DFT results

We ran LAK on r²SCAN geometries on an O atom (bonded to 1 In and 2 Zn; 3.70 Å from the defect) at an O vacancy (charge +2; the missing O was bonded to 1 Ga and 3 Zn; nearest metals Zn at 1.8 Å, Ga at 2.0 Å, Zn at 2.8 Å, Zn at 2.8 Å and In at 3.5 Å) in low-density amorphous InGaZnO<sub>4</sub> (5.24 g/cm³) (remark: such values missed their lab check; a learned potential made the glass; includes a lasting rearrangement of the glass) and found that its oxygen-17 quadrupolar coupling C_Q is 4.72 MHz.

When an O atom (bonded to 1 In and 2 Ga; 1.78 Å from the defect) at interstitial H (charge +1; as a hydroxyl; nearest metals In at 2.6 Å, In at 2.7 Å, Ga at 2.8 Å, In at 2.8 Å and Ga at 2.9 Å) in a-InGaO (In:Ga = 1:1) is calculated with LAK on r²SCAN geometries (remark: such values missed their lab check; a learned potential made the glass), the oxygen-17 quadrupolar coupling C_Q is 3.97 MHz.

We ran HSE06 on r²SCAN geometries on an O atom (bonded to 3 Zn at 1.83 to 1.92 Å) in amorphous In-Ga-Zn oxide (In:Ga:Zn = 1:1:2) (defect-free, quenched sample 1) (remark: such values missed their lab check; a learned potential made the glass) and found that its oxygen-17 quadrupolar coupling C_Q is 4.73 MHz.

When an O atom (bonded to 3 In and 2 Zn; to 2 In and 2 Zn without the defect; 2.60 Å from the defect) at an O vacancy holding two H (charge 0; as two H on metals; the missing O was bonded to 4 In; nearest metals In at 2.1 Å, In at 2.2 Å, In at 2.2 Å, In at 2.3 Å and Zn at 3.5 Å) in amorphous In-Zn oxide (In:Zn = 1:1) is calculated with r2SCAN (remark: such values missed their lab check; a learned potential made the glass), the oxygen-17 quadrupolar coupling C_Q is -2.93 MHz and the EFG asymmetry parameter η is 0.73.

When an O atom (bonded to 3 In and 1 Zn; 3.36 Å from the defect) at an O vacancy (charge 0; the missing O was bonded to 1 In and 2 Ga; nearest metals In at 1.4 Å, Ga at 2.0 Å, Ga at 2.5 Å, Zn at 3.5 Å and Ga at 3.5 Å) in amorphous mixed oxide of indium, gallium and zinc in the atomic proportions 2:3:1 is calculated with LAK on r²SCAN geometries (remark: such values missed their lab check; a learned potential made the glass), the oxygen-17 quadrupolar coupling C_Q is 0.96 MHz.

We ran HSE06 on r²SCAN geometries on an O atom (bonded to 2 Ga and 1 Zn; to 1 In and 2 Ga without the defect; 3.81 Å from the defect) at an O vacancy (charge +2; the missing O was bonded to 2 In and 1 Ga; nearest metals Ga at 2.0 Å, In at 2.0 Å, In at 2.9 Å, In at 3.4 Å and Ga at 3.5 Å) in amorphous mixed oxide of indium, gallium and zinc in the atomic proportions 1:2:1 (remark: such values missed their lab check; a learned potential made the glass; includes a lasting rearrangement of the glass) and found that its oxygen-17 quadrupolar coupling C_Q is 3.77 MHz.

When an O atom (bonded to 4 Zn; 3.07 Å from the defect) at an O vacancy holding one H (charge -1; as H on metal; the missing O was bonded to 1 Ga and 3 Zn; nearest metals Zn at 1.4 Å, Zn at 1.4 Å, Zn at 1.6 Å, Zn at 3.4 Å and Zn at 3.4 Å) in amorphous mixed oxide of indium, gallium and zinc in the atomic proportions 1:3:6 is calculated with LAK on r²SCAN geometries (remark: such values missed their lab check; a learned potential made the glass; metals trap two of the electrons, and in HSE06 such forms are almost never as stable as charge +1; the sign means little, as η is near 1), the oxygen-17 quadrupolar coupling C_Q is 2.03 MHz.

When an O atom (bonded to 3 Zn; 3.45 Å from the defect) at an O vacancy holding two H (charge +2; as one H on metal and a hydroxyl; the missing O was bonded to 4 Zn; nearest metals Zn at 2.1 Å, Zn at 2.2 Å, Zn at 2.3 Å, Zn at 2.8 Å and Zn at 3.7 Å) in a-GaZnO (Ga:Zn = 1:5) is calculated with HSE06 on r²SCAN geometries (remark: such values missed their lab check; a learned potential made the glass), the oxygen-17 quadrupolar coupling C_Q is 3.29 MHz.

When an O atom (bonded to 1 In, 1 Ga and 1 Zn at 1.82 to 2.09 Å) in amorphous In-Ga-Zn oxide (In:Ga:Zn = 2:2:1) (defect-free, quenched sample 8) is calculated with LAK on r²SCAN geometries (remark: such values missed their lab check; a learned potential made the glass), the oxygen-17 quadrupolar coupling C_Q is 5.65 MHz.

We ran LAK on r²SCAN geometries on an O atom (bonded to 4 In at 2.05 to 2.62 Å) in amorphous mixed oxide of indium, gallium and zinc in the atomic proportions 10:1:1 (quenched, defect-free, sample ID 3) (remark: such values missed their lab check; a learned potential made the glass) and found that its oxygen-17 quadrupolar coupling C_Q is 3.62 MHz.

When an O atom (bonded to 3 Ga; 2.46 Å from the defect) at interstitial H (charge -1; as H on metal; nearest metals Ga at 1.5 Å, Ga at 2.3 Å, Ga at 3.0 Å, Ga at 3.4 Å and Ga at 3.5 Å) in amorphous form of Ga<sub>2</sub>O<sub>3</sub> is calculated with r2SCAN (remark: such values missed their lab check; a learned potential made the glass; usually not the lowest form at this charge; includes a lasting rearrangement of the glass), the oxygen-17 quadrupolar coupling C_Q is 4.75 MHz and the EFG asymmetry parameter η is 0.59.

When an O atom (bonded to 1 In and 3 Zn at 1.97 to 2.20 Å) in amorphous mixed oxide of indium, gallium and zinc in the atomic proportions 1:1:4 (quenched, defect-free, sample ID 1) is calculated with r2SCAN (remark: such values missed their lab check; a learned potential made the glass), the oxygen-17 quadrupolar coupling C_Q is 3.32 MHz and the EFG asymmetry parameter η is 0.80.